| formula | space group | system | theory | remark | result | lab value |
|---|---|---|---|---|---|---|
| C2SbO3 | C2/m, no. 12 | - | GW (G0W0 from HSE06) | - | calculated band-gap energy 4.61 eV | - |
| TaRuIrRh | Pmmm, no. 47 | lattice fixed to that of TaRuIrCo | SCAN+rVV10 | - | calculated band-gap energy 0.00 eV | - |
| Cs2PbCl5Br | I4mm, no. 107 | - | SCAN | - | enthalpy of formation -1.56 eV/atom | - |
| V3Ru | Immm | - | PBEsol | - | softest optical mode frequency at q = 0 (negative if unstable) 197.6 cm-1 | - |
| HfNbSi2O7 | C2, no. 5 | - | HSE06 | - | enthalpy of formation -2.70 eV/atom | - |
| In2AgSn2 | P3m1 | - | PET-OMat-S (machine-learned potential) | doubtful: it relaxed to a cell whose proportions differ from the given one's by over 8% | c44 6.64 GPa; Poisson's ratio (Voigt–Reuss–Hill average) 0.454; longitudinal acoustic velocity (polycrystalline average) 2.473 km s⁻¹; transverse wave speed c_T in a polycrystalline solid 0.717 km s⁻¹; elastic Debye temperature θ_D 80.41 K | - |
| SiGe3S4Se4 | P1, no. 1 | - | r2SCAN+D3(BJ) | - | cell volume per atom 25.9 Å³ per atom | - |
| Cd4SSe2Te | R3m, no. 160 | - | PET-MAD-S 1.6 (machine-learned potential) | - | enthalpy of formation -0.60 eV/atom | - |
| wurtzite ZnO | P63mc, no. 186 | - | SCAN+rVV10 | - | calculated band-gap energy 1.13 eV | band gap 3.35 eV (wurtzite, 300 K, direct) |
| Ti2Zr2BiSb | Cmcm, no. 63 | - | optB86b-vdW | - | electronic DOS in a window of about ±0.4 eV centered on the Fermi energy 1.046 states/eV per atom | - |
| MgTi4SnC2 | P-6m2, no. 187 | - | mBEEF | - | enthalpy of formation -0.66 eV/atom | - |
| Mg4PdGa | I422, no. 97 | - | rMS-RPBEl | - | calculated band-gap energy 0.00 eV | - |
| Pt2CuAl | Pmmm | - | r²SCAN | - | resistivity ρ at 300 K 4.5 uOhm cm | - |
| YSH | P63/mmc | -2% biaxial strain in the (11-20) plane | r²SCAN | - | strain energy 8.509 meV/atom; mean biaxial stress (tension positive) -4.653 GPa | - |
| AlGe2Sb | I-42d, no. 122 | +1.6% equibiaxial strain in (001) | optB86b-vdW | - | cell volume per atom 27.6 Å³ per atom | - |
| BaSrTeBr2 | P2/m, no. 10 | - | HSE06+D3(BJ) | - | electron band mass 0.52 mₑ | - |
| WMoSiGe3 | Amm2, no. 38 | - | PBEsol | - | resistivity ρ at 300 K 23.1 uOhm cm | - |
| CsK2Rb2F5 | C2/m, no. 12 | -1% uniaxial strain parallel to [001] | revPBE0 | - | calculated min. direct gap 8.806 eV | - |
| Cu2TeCl6 | R-3, no. 148 | - | rVV10 | - | enthalpy of formation -0.69 eV/atom | - |
| AgI | Cmme | - | rVV10 | - | calculated min. direct gap 2.122 eV | AgI (wurtzite, P63mc): band gap 2.8 eV (300 K) |
| PdAuAgIn | Pmmm, no. 47 | - | PET-OMat-S (machine-learned potential) | - | Hill shear modulus 28.79 GPa; E_VRH 79.51 GPa; Poisson's ratio (Voigt–Reuss–Hill average) 0.381; longitudinal acoustic velocity (polycrystalline average) 3.503 km s⁻¹; transverse wave speed c_T in a polycrystalline solid 1.537 km s⁻¹; elastic Debye temperature θ_D 197.4 K | - |
| LiAlTe2 | P-3m1, no. 164 | - | HSE06 | - | calculated band-gap energy 1.14 eV | - |
| TaAg2In | F-43m, no. 216 | - | HSE06 | - | electronic DOS in a window of about ±0.2 eV centered on the Fermi energy 0.512 states/eV per atom; mean carrier speed at the Fermi energy 4.331 10⁵ m/s | - |
| MgSc2Pd3 | P4/mmm | +1.2% uniaxial strain along [110] | PET-OMat-S (machine-learned potential) | - | softest optical mode frequency at q = 0 (negative if unstable) 76.45 cm-1 | - |